First-principles data

## gaseous InMe2(Me-amd)⁻, doublet, rearranged, anion of: (N,N'-dimethylacetamidinato)dimethylindium
ωB97X-D3(BJ) results
remark: the ion is at best metastable
Hirshfeld charge on the In atom: 0.23 e
Hirshfeld spin population on the In atom: 0.70